Computed values

Compound  Case  Functional  Remark  Vacuum level offset ΔE_vac (positive polar face minus negative polar face) [eV]
unsupported (101) nanosheet comprising 8 cationic layers of orthorhombic Pca21-Hf₀.₅Zr₀.₅O₂  polar axis c, Hf and Zr in alternate planes, bare  HSE06 on r²SCAN+rVV10 geometries  not checked against measurements; it may have no barrier to the lower form; only metastable  -2.26